Computed values

With DFT (r2SCAN), we obtain for AsCaIr (I41md) a bulk modulus B of 107 GPa. Calculations on AuCu6Ni2 (R-3m) with DFT (r2SCAN) yield a mean interband ε″ (800–2500 nm) of 36. Calculations on BaCoF4 (I4/mcm) with r²SCAN+U yield a hole effective mass in the ab plane of 8.4 m_e. With DFT (r2SCAN), we obtain for Hf2InP (R-3m) a volume-specific absorption cross-section σ_abs/V of a small sphere in H₂O (400–700 nm) of 13 μm²/μm³ and a volume-specific absorption cross-section σ_abs/V of a small sphere in H₂O (700–1350 nm) of 4.4 μm²/μm³. With r²SCAN+U, we obtain for IrMnO6Sr2 (I4/m) an average Bader volume of Sr of 15.4 Å^3, an average Bader volume of Mn of 7.8 Å^3, an average Bader volume of Ir of 11.0 Å^3 and an average Bader volume of O of 12.0 Å^3. With DFT (r2SCAN), we obtain for CrCuPd14 (P4/mmm) a shortest Cr–Pd distance of 2.71 Å, a shortest Pd–Cu distance of 2.71 Å and a Pd–Pd nearest-neighbor distance of 2.71 Å. With DFT (r2SCAN), we obtain for BaCaCu2 (Amm2) a CIELAB lightness L* of 81, a redness (a*) of 0.00, a CIE b* of 15 and a colour coordinate C* (CIELAB) of 15. Calculations on MgScSn (P4/nmm) with DFT (r2SCAN) yield an average Bader volume of Sc of 14.2 Å^3, an average Bader volume of Mg of 7.5 Å^3 and an average Bader volume of Sn of 47.3 Å^3. With r²SCAN+U, we obtain for BaCu8Mg2O26V6 (Pm) a Vzz(Ba) of -3.80 ×10²¹ V/m², a quadrupole asymmetry parameter for barium of 0.12, an absolute value of eQV_zz/h at the barium nucleus of 21.7 MHz and a highest pure quadrupole resonance frequency of barium of 10.9 MHz. With DFT (r2SCAN), we obtain for Li2SbSe4Tb (P2/m) an electron density-of-states effective mass of 0.58 m_e, an effective density of states in the conduction band at 300 K of 1.1e+19 cm⁻³, a splitting between the lowest and second-lowest conduction bands of 0.60 eV, an effective mass of holes of 0.32 m_e, a hole DOS effective mass of 0.40 m_e and an effective density of states at the valence band edge at 300 K of 6.3e+18 cm⁻³. Calculations on Nd2Zn17 (R-3m) with DFT (r2SCAN) yield an unscreened intraband plasma energy of 4.28 eV, a lowest principal unscreened plasma frequency of 4.20 eV, a first (lowest) plasmon energy of 12.51 eV, a solar absorptance of an opaque sample of 36 %, a light transmittance τv of a 10 nm layer of 13 % and a hyperbolic spectral bandwidth Δ(ħω) of 0.00 eV. Calculations on AuCu4Pd3 (P4/mmm) with DFT (r2SCAN) yield a G of 42.9 GPa, an E-modulus of 119 GPa, a transverse contraction ratio of 0.38, a density of 11.8 g/cc, a hydrostatic bulk modulus of 170 GPa and a universal elastic anisotropy (AU) of 11. Calculations on Ta2PdPt (Cmmm) with DFT (r2SCAN) yield a density of states at the Fermi energy including spin-orbit interaction of 0.63 per eV per atom. With DFT (r2SCAN), we obtain for C2CsO6Tl2 (P-1) a volume-specific absorption cross-section σ_abs/V of a small sphere in H₂O (400–700 nm) of 7.0 μm²/μm³ and a volume-specific absorption cross-section σ_abs/V of a small sphere in H₂O (700–1350 nm) of 7.1 μm²/μm³. With r²SCAN+rVV10, we obtain for ClINb2Se2 (Imm2) a mean net atomic charge of Nb from Bader analysis of 1.37 e, a mean net atomic charge of Se from Bader analysis of -0.78 e, a mean net atomic charge of I from Bader analysis of -0.48 e and a mean net atomic charge of Cl from Bader analysis of -0.70 e. With DFT (r2SCAN), we obtain for O8P2ScSr (C2/m) a shortest P–O distance of 1.52 Å, a shortest Sc–O distance of 2.07 Å and a shortest Sr–O distance of 2.63 Å.